DFT results

* D022 Ni₃V: RPBE + Boltzmann transport (remark: the same calculation in r2SCAN missed its lab check) phonon-limited resistivity at 673 K (along a) 39.8 μΩ cm, phonon-limited resistivity at 673 K (along c) 40.2 μΩ cm, phonon-limited resistivity at 673 K (averaged over directions) 39.9 μΩ cm